DFT results

formula, case, method, remark, result
"threefold-coordinated Ga with a dangling bond, bonded to two As and one O, near the interface of Al2O3 on the Ga-terminated GaAs(001) surface", "0.8 Å into the GaAs from interface 1, the upper cation-terminated (001) face of GaAs against Al2O3, total charge 0, reaction: Ga-H → bare Ga + H in a nearby bond", HISS + transition-state theory with a kT/h prefactor, "one path at one site in one model; the bonds that change differ from those named; a higher saddle may be missing; more than one step, with one saddle converged; not checked against measurements", "order of magnitude, log10(k/s⁻¹), of the forward rate with zero-point vibrational energy correction at 125 °C -15.8; order of magnitude, log10(k/s⁻¹), of the forward rate with zero-point vibrational energy correction at 400 °C -3.9; log10 kr (s⁻¹, ZPE-corrected, T = 125 °C) 4.2; log10 kr (s⁻¹, ZPE-corrected, T = 400 °C) 8.0"
vacant O site near the boundary between non-crystalline HfO2 and non-crystalline InGa3Zn2O8, "0.2 Å into the amorphous HfO2 from interface 1, total charge +2, reaction: H in the O vacancy + H on a nearby anion → the vacancy + H2", HSE06 + transition-state theory with a kT/h prefactor, one path at one site in one model; an end point may not be fully relaxed; the reactants have a lower arrangement; not checked against measurements, "order of magnitude, log10(k/s⁻¹), of the forward rate with zero-point vibrational energy correction at 125 °C 10.5; order of magnitude, log10(k/s⁻¹), of the forward rate with zero-point vibrational energy correction at 400 °C 11.7"
a Si dangling bond (backed by three O) near the interface of SiO2 on the polar faces of 4H-SiC, "4.6 Å into the amorphous SiO2 from interface 1, the Si face, (0001), of 4H-SiC against SiO2, total charge 0, reaction: Si• + H2 → Si-H + H", r2SCAN+rVV10 + transition-state theory with a kT/h prefactor, one path at one site in one model; the same calculation in HSE06 missed its lab check, "order of magnitude, log10(k/s⁻¹), of the forward rate with zero-point vibrational energy correction at 125 °C 8.6; order of magnitude, log10(k/s⁻¹), of the forward rate with zero-point vibrational energy correction at 400 °C 10.6"
N vacancy near the interface of Si3N4 on the polar faces of Al0.25Ga0.75N, "5.9 Å into the Al0.25Ga0.75N from interface 2, the N face, (000-1), of Al0.25Ga0.75N against Si3N4, total charge +2, reaction: H in the N vacancy → the vacancy + H on a nearby anion", HSE06 + transition-state theory with a kT/h prefactor, one path at one site in one model; not checked against measurements, "order of magnitude, log10(k/s⁻¹), of the forward rate with zero-point vibrational energy correction at 125 °C -15.8; order of magnitude, log10(k/s⁻¹), of the forward rate with zero-point vibrational energy correction at 400 °C -3.8; log10 kr (s⁻¹, ZPE-corrected, T = 125 °C) -9.8; log10 kr (s⁻¹, ZPE-corrected, T = 400 °C) -0.3"
an O vacancy near the interface of HfO2/SiO2 on Si0.75Ge0.25(001) strained to Si, "0.3 Å into the Si0.75Ge0.25 from interface 1, the upper (001) face of Si0.75Ge0.25 against SiO2, total charge 0, reaction: among the atoms of Si-Si + HCl, a step that breaks Si-Si and O-H and forms Si-H and Si-H", HISS + transition-state theory with a kT/h prefactor, one path at one site in one model; a more direct path may be much lower; not checked against measurements, "order of magnitude, log10(k/s⁻¹), of the forward rate with zero-point vibrational energy correction at 125 °C -11.7; order of magnitude, log10(k/s⁻¹), of the forward rate with zero-point vibrational energy correction at 400 °C -1.4"
a regular Si-Si bond near the interface of SiO2 on Si(001), "0.2 Å into the amorphous SiO2 from interface 2, total charge 0, reaction: Si-Si + HCl → Si-Cl + H-Si", HSE06 + transition-state theory with a kT/h prefactor, "one path at one site in one model; an end point may not be fully relaxed; more than one step, with one saddle converged; not checked against measurements", "order of magnitude, log10(k/s⁻¹), of the forward rate with zero-point vibrational energy correction at 125 °C -20.0; order of magnitude, log10(k/s⁻¹), of the forward rate with zero-point vibrational energy correction at 400 °C -6.3"
a Si dangling bond (backed by two Si and one Ge) near the interface of SiO2 on Si0.5Ge0.5(001) strained to Si, "0.8 Å into the Si0.5Ge0.5 from interface 2, total charge 0, reaction: Si• + H2 → Si-H + H", LC-ωPBE + transition-state theory with a kT/h prefactor, "one path at one site in one model; the released atom ends up bonded, not free; the same calculation in HSE06 missed its lab check", "order of magnitude, log10(k/s⁻¹), of the forward rate with zero-point vibrational energy correction at 125 °C 0.1; order of magnitude, log10(k/s⁻¹), of the forward rate with zero-point vibrational energy correction at 400 °C 5.5"
regular gallium-oxygen bond near the interface of amorphous Al2O3 on amorphous InGa3Zn2O8, "1.3 Å into the amorphous Al2O3 from interface 1, total charge 0, reaction: among the atoms of Ga-O + H2, a step that breaks H-H and forms O-H and Al-H", RPBE + transition-state theory with a kT/h prefactor, one path at one site in one model; a more direct path may be much lower; a higher saddle may be missing; not checked against measurements, "order of magnitude, log10(k/s⁻¹), of the forward rate with zero-point vibrational energy correction at 125 °C -5.0; order of magnitude, log10(k/s⁻¹), of the forward rate with zero-point vibrational energy correction at 400 °C 2.6; log10 kr (s⁻¹, ZPE-corrected, T = 125 °C) 5.8; log10 kr (s⁻¹, ZPE-corrected, T = 400 °C) 8.9"
vacant O site near the boundary between non-crystalline Al2O3 and non-crystalline InGaZn4O7, "0.7 Å into the amorphous Al2O3 from interface 1, total charge +1, reaction: H in the O vacancy → the vacancy + H on a nearby anion", HISS + transition-state theory with a kT/h prefactor, one path at one site in one model; not checked against measurements, "order of magnitude, log10(k/s⁻¹), of the forward rate with zero-point vibrational energy correction at 125 °C -11.9; order of magnitude, log10(k/s⁻¹), of the forward rate with zero-point vibrational energy correction at 400 °C -1.5"
"near-interfacial V_O in model 2 of an amorphous SiO2/InGaZnO4 bilayer, both layers amorphous", "1.8 Å into the amorphous SiO2 from interface 1, total charge 0, reaction: Si-Si + H2O → Si-OH + H-Si", r2SCAN + transition-state theory with a kT/h prefactor, "one path at one site in one model; the bonds that change differ from those named; may include a change elsewhere in the stack; more than one step, with one saddle converged; not checked against measurements", "order of magnitude, log10(k/s⁻¹), of the forward rate with zero-point vibrational energy correction at 125 °C 8.3; order of magnitude, log10(k/s⁻¹), of the forward rate with zero-point vibrational energy correction at 400 °C 10.4; log10 kr (s⁻¹, ZPE-corrected, T = 125 °C) -21.2; log10 kr (s⁻¹, ZPE-corrected, T = 400 °C) -7.0"
three-coordinate Ge site (all three neighbors Si) close to the interface in SiO2-covered unstrained Si0.75Ge0.25(001), "0.5 Å into the Si0.75Ge0.25 from interface 2, total charge +1, reaction: Ge-H + H on an anion → bare Ge + H2", r2SCAN + transition-state theory with a kT/h prefactor, one path at one site in one model; the same calculation in HSE06 missed its lab check, "order of magnitude, log10(k/s⁻¹), of the forward rate with zero-point vibrational energy correction at 125 °C 10.1; order of magnitude, log10(k/s⁻¹), of the forward rate with zero-point vibrational energy correction at 400 °C 11.5; log10 kr (s⁻¹, ZPE-corrected, T = 125 °C) 9.1; log10 kr (s⁻¹, ZPE-corrected, T = 400 °C) 10.9"
trivalent Si center back-bonded to two Si atoms and one O atom near the interface of Si(001)/SiO2/HfO2, "0.6 Å into the Si from interface 1, the upper (001) face of Si against SiO2, total charge 0, reaction: Si-H + HCl → Si-Cl + H2", r2SCAN + transition-state theory with a kT/h prefactor, one path at one site in one model; not checked against measurements, "order of magnitude, log10(k/s⁻¹), of the forward rate with zero-point vibrational energy correction at 125 °C -20.5; order of magnitude, log10(k/s⁻¹), of the forward rate with zero-point vibrational energy correction at 400 °C -6.6"
regular Hf-O bond near the interface of orthorhombic Hf0.5Zr0.5O2(100) on amorphous SiO2, "0.2 Å into the orthorhombic Hf0.5Zr0.5O2 from interface 1, total charge 0, reaction: among the atoms of Hf-O + H2O, a step that breaks Hf-O, O-Si and O-H and forms O-H", HISS + transition-state theory with a kT/h prefactor, one path at one site in one model; a more direct path may be much lower; not checked against measurements, "order of magnitude, log10(k/s⁻¹), of the forward rate with zero-point vibrational energy correction at 125 °C 1.3; order of magnitude, log10(k/s⁻¹), of the forward rate with zero-point vibrational energy correction at 400 °C 6.3; log10 kr (s⁻¹, ZPE-corrected, T = 125 °C) 4.9; log10 kr (s⁻¹, ZPE-corrected, T = 400 °C) 8.4"
"near-interface V_O, amorphous HfO2 on 1L WSe2", "2.0 Å into the amorphous HfO2 from interface 1, total charge +2, reaction: H in the O vacancy + H on a nearby anion → the vacancy + H2", HISS + transition-state theory with a kT/h prefactor, one path at one site in one model; an end point may not be fully relaxed; the reactants have a lower arrangement; not checked against measurements, "order of magnitude, log10(k/s⁻¹), of the forward rate with zero-point vibrational energy correction at 125 °C -0.1; order of magnitude, log10(k/s⁻¹), of the forward rate with zero-point vibrational energy correction at 400 °C 5.5"
V_O near the m-HfO2(001)/a-SiO2 interface, "0.6 Å into the amorphous SiO2 from interface 1, total charge +1, reaction: H in the O vacancy → the vacancy + H on a nearby anion", HISS + transition-state theory with a kT/h prefactor, one path at one site in one model; not checked against measurements, "order of magnitude, log10(k/s⁻¹), of the forward rate with zero-point vibrational energy correction at 125 °C -15.9; order of magnitude, log10(k/s⁻¹), of the forward rate with zero-point vibrational energy correction at 400 °C -3.9; log10 kr (s⁻¹, ZPE-corrected, T = 125 °C) 2.3; log10 kr (s⁻¹, ZPE-corrected, T = 400 °C) 6.9"
N(Si)2 dangling-bond defect near the Si(001)/Si3N4 interface, "1.6 Å into the amorphous Si3N4 from interface 2, total charge 0, reaction: N-H → bare N + H in a nearby bond", HSE06 + transition-state theory with a kT/h prefactor, one path at one site in one model; not checked against measurements, "order of magnitude, log10(k/s⁻¹), of the forward rate with zero-point vibrational energy correction at 125 °C -25.0; order of magnitude, log10(k/s⁻¹), of the forward rate with zero-point vibrational energy correction at 400 °C -9.3"
regular Al–O linkage near the interface of an amorphous Al2O3 film on a bixbyite In2O3(001) surface, "0.4 Å into the amorphous Al2O3 from interface 1, total charge 0, reaction: Al-O + H2 → Al-H + H-O", r2SCAN + transition-state theory with a kT/h prefactor, one path at one site in one model; the bonds that change differ from those named; not checked against measurements, "order of magnitude, log10(k/s⁻¹), of the forward rate with zero-point vibrational energy correction at 125 °C -2.5; order of magnitude, log10(k/s⁻¹), of the forward rate with zero-point vibrational energy correction at 400 °C 4.0"
"threefold-coordinated Ge atom with one dangling bond and three Ge neighbours, near the interface between Al2O3 and Ge(001)", "0.7 Å into the Ge from interface 1, the upper (001) face of Ge against Al2O3, total charge +1, reaction: Ge-H + H on an anion → bare Ge + H2", HISS + transition-state theory with a kT/h prefactor, one path at one site in one model; an end point may not be fully relaxed; the reactants have a lower arrangement; not checked against measurements, "order of magnitude, log10(k/s⁻¹), of the forward rate with zero-point vibrational energy correction at 125 °C -17.4; order of magnitude, log10(k/s⁻¹), of the forward rate with zero-point vibrational energy correction at 400 °C -4.8"
ordinary Ge–Ge bond in the vicinity of the Ge(001)/GeO2 interface, "1.1 Å into the Ge from interface 1, total charge 0, reaction: Ge-Ge + H2O → Ge-OH + H-Ge", HSE06 + transition-state theory with a kT/h prefactor, one path at one site in one model; not checked against measurements, "order of magnitude, log10(k/s⁻¹), of the forward rate with zero-point vibrational energy correction at 125 °C -19.4; order of magnitude, log10(k/s⁻¹), of the forward rate with zero-point vibrational energy correction at 400 °C -6.0; log10 kr (s⁻¹, ZPE-corrected, T = 125 °C) -0.4; log10 kr (s⁻¹, ZPE-corrected, T = 400 °C) 5.2"
vacant O site near the boundary between non-crystalline HfO2 and non-crystalline Al2O3, "5.5 Å into the amorphous HfO2 from interface 1, total charge +1, reaction: H in the O vacancy → the vacancy + H on a nearby anion", r2SCAN + transition-state theory with a kT/h prefactor, one path at one site in one model; not checked against measurements, "order of magnitude, log10(k/s⁻¹), of the forward rate with zero-point vibrational energy correction at 125 °C -25.7; order of magnitude, log10(k/s⁻¹), of the forward rate with zero-point vibrational energy correction at 400 °C -9.7; log10 kr (s⁻¹, ZPE-corrected, T = 125 °C) 3.0; log10 kr (s⁻¹, ZPE-corrected, T = 400 °C) 7.3"
an N dangling bond (backed by three Ga) near the interface of Al2O3 on GaN(0001), "1.1 Å into the GaN from interface 2, the N face, (000-1), of GaN against Al2O3, total charge +1, reaction: among the atoms of N-H + H on an anion, a step that breaks N-H and O-H and forms N-H, Al-O and O-H", HISS + transition-state theory with a kT/h prefactor, one path at one site in one model; a more direct path may be much lower; the reactants have a lower arrangement; not checked against measurements, "order of magnitude, log10(k/s⁻¹), of the forward rate with zero-point vibrational energy correction at 125 °C 1.9; order of magnitude, log10(k/s⁻¹), of the forward rate with zero-point vibrational energy correction at 400 °C 6.7"
an O vacancy near the interface of amorphous HfO2 on amorphous In3GaZn2O8, "2.9 Å into the amorphous In3GaZn2O8 from interface 1, total charge 0, reaction: the O vacancy + H2 → 2 H on its cations", RPBE + transition-state theory with a kT/h prefactor, one path at one site in one model; the reactants have a lower arrangement; not checked against measurements, "order of magnitude, log10(k/s⁻¹), of the forward rate with zero-point vibrational energy correction at 125 °C -1.1; order of magnitude, log10(k/s⁻¹), of the forward rate with zero-point vibrational energy correction at 400 °C 4.9"
threefold-coordinated O with a dangling bond (bonded to three Hf) near the a-HfO2/monolayer-WS2 interface, "1.4 Å into the amorphous HfO2 from interface 2, total charge 0, reaction: O-H + H′2 → O-H′ + HH′", HISS + transition-state theory with a kT/h prefactor, one path at one site in one model; not checked against measurements, "order of magnitude, log10(k/s⁻¹), of the forward rate with zero-point vibrational energy correction at 125 °C -0.7; order of magnitude, log10(k/s⁻¹), of the forward rate with zero-point vibrational energy correction at 400 °C 5.1; log10 kr (s⁻¹, ZPE-corrected, T = 125 °C) -0.7; log10 kr (s⁻¹, ZPE-corrected, T = 400 °C) 5.1"
regular zirconium-oxygen bond near the interface of amorphous ZrO2 on amorphous SiO2, "2.1 Å into the amorphous ZrO2 from interface 1, total charge 0, reaction: Zr-O + H2 → Zr-H + H-O", HSE06 + transition-state theory with a kT/h prefactor, one path at one site in one model; not checked against measurements, "order of magnitude, log10(k/s⁻¹), of the forward rate with zero-point vibrational energy correction at 125 °C -15.6; order of magnitude, log10(k/s⁻¹), of the forward rate with zero-point vibrational energy correction at 400 °C -3.7; log10 kr (s⁻¹, ZPE-corrected, T = 125 °C) 10.1; log10 kr (s⁻¹, ZPE-corrected, T = 400 °C) 11.5"
N dangling bond (backed by three Ga) near the interface of SiO2 on GaN(1-100), "0.7 Å into the GaN from interface 2, total charge 0, reaction: N• + H2 → N-H + H", RPBE + transition-state theory with a kT/h prefactor, one path at one site in one model; not checked against measurements, "order of magnitude, log10(k/s⁻¹), of the forward rate with zero-point vibrational energy correction at 125 °C 9.1; order of magnitude, log10(k/s⁻¹), of the forward rate with zero-point vibrational energy correction at 400 °C 10.9; log10 kr (s⁻¹, ZPE-corrected, T = 125 °C) 6.8; log10 kr (s⁻¹, ZPE-corrected, T = 400 °C) 9.5"
near-interfacial V_O center in the Al2O3 (amorphous)/β-Ga2O3(-201) stack, "1.1 Å into the β-Ga2O3 from interface 1, total charge 0, reaction: the O vacancy + H2 → 2 H on its cations", r2SCAN + transition-state theory with a kT/h prefactor, one path at one site in one model; not checked against measurements, "order of magnitude, log10(k/s⁻¹), of the forward rate with zero-point vibrational energy correction at 125 °C 10.9; order of magnitude, log10(k/s⁻¹), of the forward rate with zero-point vibrational energy correction at 400 °C 12.0; log10 kr (s⁻¹, ZPE-corrected, T = 125 °C) -4.0; log10 kr (s⁻¹, ZPE-corrected, T = 400 °C) 3.1"
"near-interface Si dangling bond backed by three C, Al2O3 on 4H-SiC(0001)", "0.8 Å into the 4H-SiC from interface 1, the Si face, (0001), of 4H-SiC against Al2O3, total charge +1, reaction: Si-H + H on an anion → bare Si + H2", HISS + transition-state theory with a kT/h prefactor, one path at one site in one model; the same calculation in HSE06 missed its lab check, "order of magnitude, log10(k/s⁻¹), of the forward rate with zero-point vibrational energy correction at 125 °C -8.1; order of magnitude, log10(k/s⁻¹), of the forward rate with zero-point vibrational energy correction at 400 °C 0.7"
"near-interface As dangling bond backed by Al, Ga and In (one each) in an Al₂O₃ on As-terminated In₀.₅Ga₀.₅As(001) stack", "1.0 Å into the In0.5Ga0.5As from interface 2, the lower As-terminated (001) face of In0.5Ga0.5As against Al2O3, total charge +1, reaction: As-H + H in a bond of the channel → bare As + H2", r2SCAN + transition-state theory with a kT/h prefactor, "one path at one site in one model; the bonds that change differ from those named; more than one step, with one saddle converged; not checked against measurements", "order of magnitude, log10(k/s⁻¹), of the forward rate with zero-point vibrational energy correction at 125 °C -11.6; order of magnitude, log10(k/s⁻¹), of the forward rate with zero-point vibrational energy correction at 400 °C -1.3; log10 kr (s⁻¹, ZPE-corrected, T = 125 °C) 4.0; log10 kr (s⁻¹, ZPE-corrected, T = 400 °C) 7.9"
a regular O atom near the interface of amorphous Al2O3 on amorphous InGaZnO4, "3.2 Å into the amorphous Al2O3 from interface 1, total charge +1, reaction: O-H → H on another O, sought towards the channel's middle", HISS + transition-state theory with a kT/h prefactor, one path at one site in one model; not checked against measurements, "order of magnitude, log10(k/s⁻¹), of the forward rate with zero-point vibrational energy correction at 125 °C 4.5; order of magnitude, log10(k/s⁻¹), of the forward rate with zero-point vibrational energy correction at 400 °C 8.1"
"near-interface trivalent silicon (two N back bonds, one O back bond), Si4O5N2 on Si(001)", "4.1 Å into the amorphous Si4O5N2 from interface 1, total charge 0, reaction: Si-H + H′2 → Si-H′ + HH′", r2SCAN+rVV10 + transition-state theory with a kT/h prefactor, one path at one site in one model; not checked against measurements, "order of magnitude, log10(k/s⁻¹), of the forward rate with zero-point vibrational energy correction at 125 °C -11.7; order of magnitude, log10(k/s⁻¹), of the forward rate with zero-point vibrational energy correction at 400 °C -1.4; log10 kr (s⁻¹, ZPE-corrected, T = 125 °C) -25.7; log10 kr (s⁻¹, ZPE-corrected, T = 400 °C) -9.7"
vacant O site near the boundary between non-crystalline Al2O3 and non-crystalline In3GaZn2O8, "2.2 Å into the amorphous Al2O3 from interface 1, total charge +2, reaction: H in the O vacancy + H on a nearby anion → the vacancy + H2", r2SCAN + transition-state theory with a kT/h prefactor, one path at one site in one model; the reactants have a lower arrangement; not checked against measurements, "order of magnitude, log10(k/s⁻¹), of the forward rate with zero-point vibrational energy correction at 125 °C 3.8; order of magnitude, log10(k/s⁻¹), of the forward rate with zero-point vibrational energy correction at 400 °C 7.7"
"threefold-coordinated Si atom with one dangling bond and three Si neighbours, near the interface between Si2N2O and Si(001)", "1.0 Å into the Si from interface 2, total charge -1, reaction: Si-H → H in one of that atom's back bonds", HISS + transition-state theory with a kT/h prefactor, "one path at one site in one model; a carrier stays in the bands, so the reacting atoms have another charge; the same calculation in HSE06 missed its lab check", "order of magnitude, log10(k/s⁻¹), of the forward rate with zero-point vibrational energy correction at 125 °C -9.7; order of magnitude, log10(k/s⁻¹), of the forward rate with zero-point vibrational energy correction at 400 °C -0.2; log10 kr (s⁻¹, ZPE-corrected, T = 125 °C) 9.1; log10 kr (s⁻¹, ZPE-corrected, T = 400 °C) 10.9"